Computed values

DFT (PBEsol) run on NiAgCu2 [P3m1] finished: near-Fermi-level density of states (DOS, window half-width ≈ 0.4 eV) = 0.677 states/eV per atom
DFT (PBE) run on Mg₂Zn₃O₅ [C2/m, no. 12] finished: minimum atomic pair distance r_min = 2.116 Å
DFT (PBE) run on TiVO4 [I-4m2] finished: mean atomic volume = 11 Å3/atom
PET-OMAD-S (machine-learned potential) run on TaAs (tantalum arsenide) [I4₁md, no. 109], (100) slab, film 6.9 angstroms in thickness finished: surface energy σ = 2.4 J/m²
PBE+D3(BJ) run on α-titanium trichloride [R-3, no. 148], 2D sheet, 1 monolayer finished: work function = 5.2 eV
DFT-LDA run on cassiterite (tin dioxide), (100) slab, film 11.9 angstroms in thickness (remark: doubtful: it includes the strain energy of another functional's geometry) finished: surface energy σ = 1.6 J/m²
DFT (PBE) run on TiCoSi [P-62m, no. 189], point defect Ge_Si (next to 6 Co and 3 Ti), with 11.1% germanium finished: a-axis length = 6.027 Å, c lattice constant = 3.736 Å, average distance from the dopant site to its 9 nearest neighbors = 2.498 Å, change in average atomic volume = 0.792 %
PBE+D3(BJ) run on ZnGe₂SiTe₂ [R3m, no. 160], 2D sheet, 1 monolayer finished: calculated band gap = 0.0 eV